DFT results

formula; symmetry; theory; remark; ΔEf [eV/atom]
Pb₃Ge₅Se₂Te₆; Cm; r²SCAN; doubtful: it includes the strain energy of another functional's geometry; -0.20
WAs₂; C2/m; GGA-PBEsol; -; -0.12
CsCoO₂; Fd3̄m; GGA-PBEsol; doubtful; -1.14
PbGaBO₄; Pnma; r²SCAN; -; -2.12
Li₂TaBiSe₆; R3̄; r²SCAN; -; -0.65
Lu2HfN2S2; I4/mmm; MACE-MPA-0 (machine-learned potential); -; -1.74
HgIn₄P₄Te; R3m; MS0; -; -0.21
NbMnIrAl; F4̄3m; OFR2; -; -0.58
NbV₂Sb; Ama2; AM05; doubtful: it includes the strain energy of another functional's geometry; -0.25
SnTaMoS₆; P3m1; HSE; doubtful: it includes the strain energy of another functional's geometry; -0.62
CdHgSe2; Fd-3m; vdW-DF-C09; doubtful: it includes the strain energy of another functional's geometry; -0.38
Rb₂ScSbSe₄; P2/m; SevenNet-0 (machine-learned potential); -; -1.14
BaCdPCl; R3m; GGA-PBEsol; -; -1.17
In₃B₂P₅; R3̄m; vdW-DF-cx; doubtful: it includes the strain energy of another functional's geometry; 0.33
SrCu2S4; I41/a; r²SCAN; -; -0.74
TaMoWReSe₈; Pmm2; PET-OMat-S (machine-learned potential); doubtful: it includes the strain energy of another functional's geometry; -0.54
Al₅Ga₃N₄As₄; Cm; HSE; -; -0.25
Co₂Ga₃; P3̄m1; r²SCAN; -; -0.19
Gd₂Ni₂In; P4/mbm; HSE; -; -0.47
Mg₃Hg₃Se₅Te; P3m1; HSE; doubtful: it includes the strain energy of another functional's geometry; -0.83
AuCuIn₂Si₄; P3m1; r²SCAN; -; 0.31
CoNb2Si2; C2/m; optB88-vdW; doubtful: it includes the strain energy of another functional's geometry; -0.58
Sr₃CdPtO₆; R3̄c; GGA-PBEsol; -; -2.07
Y₂ZnSnO₆; C2/m; SevenNet-l3i5+D3(BJ) (machine-learned potential); -; -2.56
Ag₂NiCu₂Al₅; Cm; GGA-PBEsol; -; -0.24
In₆PN₂Sb₃; Cm; GGA-PBEsol; -; 0.22
AuLi₂; I4₁/amd; PET-OMAD-S (machine-learned potential); -; -0.40
NiZnGe₆N₆; Fm3̄m; vdW-DF2; doubtful: it includes the strain energy of another functional's geometry; 1.08
RbBaRhF₆; F4̄3m; r²SCAN; -; -2.95
Pd6AgAuZn4; I4/mmm; PET-OMat-S (machine-learned potential); -; -0.45
Pb₃AsClBr₂; P4/mmm; PET-OMat-S (machine-learned potential); -; -0.69
ordered Ga₀.₅Al₀.₅As; Cm; MACE-MPA-0 (machine-learned potential); -; -0.42